At the r2SCAN level, triclinic Ga2CuLiSeS3 (space group P1, No. 1) shows a hole conductivity effective mass (directional harmonic mean) of 0.662 m_e, a highest zone-center phonon frequency of the computed cell of 402.3 cm-1 and an E_mix (ref. LiCuGa2Se4 and LiCuGa2S4, both I-4) of 4.092 meV per atom.